With PBE0@PBE, we obtain for a two-dimensional structure of CaHBr an ionization potential of 7.74 eV.

Calculations on a two-dimensional structure of Sn3V2O8 (strained +1.2% along both in-plane axes) with r²SCAN+rVV10 yield an ionization potential of 5.91 eV.

With DFT-PBE, we obtain for a two-dimensional structure of Mg2SnSe6Te an ionization potential of 5.60 eV.

With DFT-PBEsol, we obtain for a two-dimensional structure of ordered In0.5Ga0.5S (strained +1.5% along both in-plane axes) (remark: doubtful) an ionization potential of 6.44 eV.

Calculations on a sheet of SnBiSbTe4 with DFT-PBEsol yield an ionization potential of 4.96 eV.

With DFT-PBE, we obtain for a two-dimensional structure of CoCl2 (uniaxially strained by +1.5% along a shortest lattice vector) an ionization potential of 6.29 eV.

With HSE06@PBE, we obtain for a two-dimensional structure of InTeI (uniaxially strained by +0.75% along a shortest lattice vector) an ionization potential of 6.72 eV.

With DFT-PBEsol, we obtain for a two-dimensional structure of TiSe2 (in the HfSe2 lattice) an ionization potential of 5.44 eV.

With PBE0@PBE, we obtain for a two-dimensional structure of MoO3 (strained +3% along both in-plane axes) an ionization potential of 10.15 eV.

With DFT-PBEsol, we obtain for a two-dimensional structure of PtS2 an ionization potential of 6.35 eV.

With DFT-PBE, we obtain for a two-dimensional structure of ZrSnS4 (in the ZrSnSe4 lattice) an ionization potential of 6.70 eV.

Calculations on a two-dimensional structure of Sb2Se3 (strained -1% along both in-plane axes) with MS2 yield an ionization potential of 5.28 eV.

Calculations on a two-dimensional structure of ScSbSe2Te with hybrid DFT (HSE06) (remark: doubtful) yield an ionization potential of 5.40 eV.

With WC, we obtain for a two-dimensional structure of BaSiCS (in the PbSiCS lattice) (remark: doubtful) an ionization potential of 4.71 eV.

With DFT-PBE, we obtain for a two-dimensional structure of Bi2Se2Te an ionization potential of 5.96 eV.

Calculations on a two-dimensional structure of H4MgCdO4 (strained +4% along both in-plane axes) with DFT (r2SCAN) yield an ionization potential of 4.65 eV.

With HSE06@PBE, we obtain for a sheet of CdTeMoO6 an ionization potential of 8.88 eV.

Calculations on a two-dimensional structure of ordered WS1.5Se0.5 with hybrid DFT (HSE06) (remark: doubtful) yield an ionization potential of 5.74 eV.

Calculations on a two-dimensional structure of GaTe (in the GaSe lattice) with DFT-PBE yield an ionization potential of 4.54 eV.

With DFT-PBE, we obtain for a two-dimensional structure of ZrMo2O8 (strained +1% along both in-plane axes) an ionization potential of 8.76 eV.

Calculations on a sheet of WRe2S3Se3 (-1% biaxial strain in its plane) with HSE06@PBE (remark: doubtful) yield an ionization potential of 4.76 eV.

Calculations on a two-dimensional structure of WSe2 with HSE06@PBE yield an ionization potential of 5.23 eV.

With DFT (r2SCAN), we obtain for a sheet of SnAs2Se2Te2 (remark: doubtful) an ionization potential of 4.76 eV.

With HSE06@PBE, we obtain for a sheet of MoS2 (+2.4% biaxial strain in its plane) an ionization potential of 6.01 eV.

Calculations on a two-dimensional structure of Ge3S5Se (in the Sn3S5Se lattice) with DFT-PBE (remark: doubtful) yield an ionization potential of 6.54 eV.

Calculations on a sheet of Hf4Se4TeS3 with DFT-PBEsol (remark: doubtful) yield an ionization potential of 5.45 eV.

Calculations on a two-dimensional structure of ordered InSe0.5S0.5 with DFT-PBE (remark: doubtful) yield an ionization potential of 6.25 eV.

Calculations on a two-dimensional structure of PbSe with DFT (r2SCAN) yield an ionization potential of 4.62 eV.

Calculations on a two-dimensional structure of WSeTe (strained +1.2% along both in-plane axes) with r²SCAN+rVV10 yield an ionization potential of 5.08 eV.

Calculations on a two-dimensional structure of SnSSe (in the PtSSe lattice) with DFT (LDA) yield an ionization potential of 5.89 eV.

With revPBE+D3(BJ), we obtain for a two-dimensional structure of GeC (uniaxially strained by +0.8% along a shortest lattice vector) an ionization potential of 4.73 eV.

Calculations on a two-dimensional structure of ordered InTe0.5Se0.5 with DFT (LDA) (remark: doubtful) yield an ionization potential of 5.62 eV.